Simulation summary

Compound & Space group & System & experimental value & Method & Remark & Result \\
\hline
WSSe & Cm & sheet, 1 layer & - & HSE06@PBE & - & CBM depth below vacuum 3.29 eV \\
Bi2BrI2Cl3 & - & 2D sheet & - & PBE+D3(BJ) & doubtful: it includes the strain energy of another functional's geometry & ΔHf -0.91 eV atom⁻¹ \\
ScGaN2 & Pmn21 & (100) surface, 6.7 Å film & - & PET-OMAD-S+D3(BJ) (machine-learned potential) & - & γ_surf 1.88 J m-2 \\
Ta4WC5 & R-3m, rhombohedral & B_C (site 2 of 3), sublattice concentration 1/20 & - & PBE & - & N(E) within ~0.4 eV of EF 0.345 states/eV per atom \\
Ag & C2/m, monoclinic & Pt_Ag, 12.5% Pt substitution & - & PBE & - & N(E) within ~0.4 eV of EF 0.262 states/eV per atom \\
rutile-type CrO2(001) & - & 7.2 Å thin film & - & PBEsol & - & mean NN distance 1.775 Å; distance between the top and bottom atomic planes of the slab 6.244 Å; shortest interatomic distance 1.697 Å \\
IrPtRh4Co6 & P1, triclinic & - & - & PET-OMat-S (machine-learned potential) & - & cell volume per atom 12.9 Å^3/atom \\
sulvanite-type Cu3TaS4 & - & Sb_S, sublattice concentration 1/16 & - & PBE & doubtful: the moment doesn't fit the electron count, so bands are partly filled on this k-mesh & total magnetic moment per cell 0.531 Bohr magnetons; maximum atom-resolved spin moment 0.062 Bohr magnetons \\
Sn4C3Ge(11-20) & P3m1, trigonal & 3.8 Å thin film & - & PBE & - & γ_surf 0.66 J m-2 \\
NbMoAs2 & P-3m1, trigonal & Sn_As (site 2 of 2), sublattice concentration 1/16 & - & PBEsol & - & N(E) within ~0.4 eV of EF 0.477 states/eV per atom \\
Ga3Al3P2As4 & P3m1, trigonal & Sn_Ga (site 1 of 3), sublattice concentration 1/9 & - & PBEsol & - & length of lattice vector a 3.974 Å; c 19.57 Å; mean dopant-site bond length (CN = 4) 2.594 Å; atomic volume change ΔΩ/Ω0 1.726 % \\
ordered Ga0.5Al0.5N & P3m1, trigonal & - & - & r²SCAN & - & ΔHf -1.14 eV atom⁻¹ \\
ordered GaTe0.5Se0.5 & P-6m2, hexagonal & - & - & PBE+D3(BJ) & - & elastic tensor component C44 9.35 GPa \\
Si5C & P-6m2 & neutral Si vacancy (site 4 of 5), 36-atom cell & - & r²SCAN & - & largest atomic shift in the host crystal 0.448 Å \\
ordered PbTe0.75Se0.25 & Pm-3m, cubic & - & - & rev-vdW-DF2 & - & mass per unit volume 8.027 g cm⁻³; mean NN distance 3.220 Å; length of lattice vector a 6.439 Å; average distance from Se to its 6 nearest neighbors 3.220 Å; average distance from Te to its 6 nearest neighbors 3.220 Å \\
hexagonal La2O3(0001) & - & 18.6 Å thin film & La2O3 (P-3m1): electron affinity 1.9 eV & r²SCAN+D3(BJ)-ATM & - & CBM depth below vacuum 1.35 eV \\